First-principles data

At the DFT (PBEsol) level, BiInTe (No. 62) (remark: doubtful: the gap is so narrow that the bands may be inverted) shows a m_e* of 0.20 m0.